Calculated properties

orthorhombic titanium tin oxide Ti₃SnO₈ (space group Immm, no. 71) by r2SCAN → density 4.98 g/cm³, energy above competing phases 37 meV/atom, cohesive energy 6.26 eV/atom
triclinic nickel metavanadate by r2SCAN → formation energy -2.24 eV per atom
(101̄1)-oriented rhombohedral Ba₂BiSbO₆ surface by r2SCAN → surface energy 0.77 J/m²
Mn3InC (space group Pm-3m), (100) surface by r2SCAN (remark: on the Mn2C side of (100), C next to Mn, H to C and Mn) → barrier to splitting adsorbed CH4 in r2SCAN 1.26 eV, barrier to splitting gaseous CH4 in r2SCAN 1.201 eV, transition-state energy for splitting CH4 in r2SCAN 1.20 eV